r2SCAN meta-GGA run on tetragonal W3TiCN3 in P4mm, on the lattice of Hf3TiCN3 finished: ⟨d_NN⟩ = 2.101 angstrom, average W-site bond length (6 nearest neighbors) = 2.276 angstrom